Calculated properties

We ran r2SCAN ΔSCF on r2SCAN+rVV10 geometries on a surface Zn atom (bonded to 3 O, and to Cl of the adsorbate; 0.1 Å above the adsorbate-free surface's top heavy atom; one of 3 alike) beside reacted MoO2Cl2 (split into ClMoO2 (on O and Zn) and Cl (on Zn)) on bare wurtzite ZnO(10-10) (coverage 0.75 per nm²) (remark: its lab check passed, but had no case like this; its calibration, in a metal, may not carry over; other products may be lower) and found that its core-level Zn 2p3/2 binding energy (from the vacuum level of the adsorbate-free surface, calibrated to one measured line) is 1026.71 eV.